1. monoclinic zirconia, C_O–Si_Zr, charge +3, spin 1/2, on the O site with 3 Zr at a mean 2.09 Å, about C1 symmetry, nucleus: Zr with 7 O at 2.03 to 2.35 Å, 3.37 Å from the atom with the most spin: PBEsol on HSE06 geometries (remark: the isotropic part lacks core polarization) ⁹¹Zr dipolar hyperfine term T (A∥ = a_iso + 2T) -1.21 MHz
2. gaseous MoEtCl3, name: trichloro(ethyl)molybdenum: binary-encounter-Bethe (BEB) theory on G0W0 levels//ωB97X-D3(BJ) (remark: not checked against measurements) maximum total electron ionization cross section σ_max 21.5 Å², electron energy at the peak of the ionisation cross section 70 eV